DFT results

Within DFT-PBE, ordered Al0.75Ga0.25N (P-43m) is found to have an alloy formation enthalpy from the F-43m parent compounds GaN and AlN of 1.281 meV per atom.

Within DFT-PBE, the ordered Hf0.5Zr0.5O2(100) surface (P21) (15.3 Å thick film) is found to have an average nearest-neighbour interatomic distance of 2.057 Å, a film thickness (nucleus to nucleus) of 14.47 Å and a min. internuclear distance of 1.952 Å.